{"formula": "orthorhombic ScCoSn intermetallic", "sg": "Pnma, No. 62", "xc": "r2SCAN", "α_sol (flat surface) [%]": 50, "light transmittance τv of a layer of thickness 200 nm under daylight illumination [%]": 0.00, "Q_LSP (−ε′/ε″) at 555 nm": 0.00, "reflectance at 555 nm [%]": 44}
{"formula": "monoclinic Pb6S5 (lead sulfide)", "sg": "C2/m, No. 12", "case": "(131) facet", "xc": "r2SCAN+rVV10", "ionization energy [eV]": 3.67}
{"formula": "orthorhombic Au3InBi2 intermetallic", "sg": "Cmcm, No. 63", "xc": "Meep, on r2SCAN+rVV10", "extinction ratio of the wire grid at 193 nm [dB]": 9.6, "TM transmittance of the wire-grid polarizer at 193 nm [%]": 24}
{"formula": "hexagonal Y3Pd2In3 intermetallic", "sg": "P-62m, No. 189", "case": "(20-21) facet", "xc": "r2SCAN", "surface energy γ [J m⁻²]": 1.12}
{"formula": "orthorhombic Rb3Ga2As2 (rubidium gallium arsenide)", "sg": "Immm, No. 71", "xc": "vdW-DF-cx", "E_form [eV/atom]": -0.41}
{"formula": "cubic CaY2O4 (calcium yttrium oxide)", "sg": "Fd-3m, No. 227", "xc": "r2SCAN", "r2SCAN phonon thermal conductivity in the a direction at 600 K from Boltzmann transport theory [W m-1 K-1]": 7.68, "lattice thermal conductivity along the b axis at 600 K (BTE, r2SCAN) [W m-1 K-1]": 7.68, "c-axis κ_lat at 600 K from first-principles Boltzmann transport (r²SCAN) [W m-1 K-1]": 7.68, "r2SCAN BTE mean free path Λ50 at 50% thermal conductivity accumulation at 600 K [nm]": 54.6, "isotopically pure average lattice thermal conductivity at 600 K (r2SCAN, BTE) [W m-1 K-1]": 7.70, "Γ_4ph/Γ_total of heat-carrying phonons at 600 K (r2SCAN, BTE) [%]": 7.4}
{"formula": "monoclinic Ca4Al2Si2O11", "sg": "C2, No. 5", "xc": "r2SCAN+rVV10", "cell volume per atom [Å3/atom]": 10.7}
{"formula": "rhombohedral Ti2CN", "sg": "R-3m, No. 166", "xc": "r2SCAN", "E_form [eV/atom]": -1.50}
{"formula": "trigonal CdSb4Te7", "sg": "P-3m1, No. 164", "xc": "r2SCAN+D4", "cell volume per atom [Å3/atom]": 32.2}
{"formula": "cubic Zn2Ge3O8", "sg": "P4_332, No. 212", "xc": "r2SCANh", "electronic part of the relative permittivity (εel)": 3.51, "lowest optical phonon frequency at Γ [cm-1]": 116, "max. Gamma-point phonon frequency (incl. LO/TO splitting) [cm-1]": 796}
{"formula": "GeO2", "sg": "I-43m", "xc": "TASK", "theoretical TASK band gap indirectness (E_dir − Eg) [eV]": 0.05}
{"formula": "Sc2TeS2", "sg": "Immm", "xc": "r2SCAN", "r2SCAN phonon thermal conductivity in the a direction at 300 K from Boltzmann transport theory [W m-1 K-1]": 7.35, "lattice thermal conductivity along the b axis at 300 K (BTE, r2SCAN) [W m-1 K-1]": 7.51, "c-axis κ_lat at 300 K from first-principles Boltzmann transport (r²SCAN) [W m-1 K-1]": 4.93, "r2SCAN BTE mean free path Λ50 at 50% thermal conductivity accumulation at 300 K [nm]": 26.6, "isotopically pure average lattice thermal conductivity at 300 K (r2SCAN, BTE) [W m-1 K-1]": 6.71, "Γ_4ph/Γ_total of heat-carrying phonons at 300 K (r2SCAN, BTE) [%]": 18.0}
{"formula": "tetragonal KLiTe (potassium lithium telluride)", "sg": "P4/nmm, No. 129", "xc": "HSE06+D3", "magnetization M [Bohr magnetons per atom]": 0.00}
{"formula": "CuHg2AlS4", "sg": "I-4", "xc": "derived from AMSET without the carriers' screening of phonons (r2SCAN's bands fitted to HSE06's, with spin-orbit coupling), and from the phonons' Boltzmann equation (r2SCAN)", "figure of merit zT at 600 K and optimal hole doping, with κl scaled from its 300 K value": 1.047}
{"formula": "monoclinic SrLaNiRuO6(111) surface", "sg": "Pc, No. 7", "xc": "r2SCAN", "surface energy γ [J m⁻²]": 1.39}
{"formula": "AlB2-type NbB2", "xc": "anisotropic Eliashberg theory in PBEsol", "superconducting transition temperature from anisotropic Eliashberg theory [K]": 9.2, "expt.": "superconducting temperature = 5.2 K (AlB2 type)"}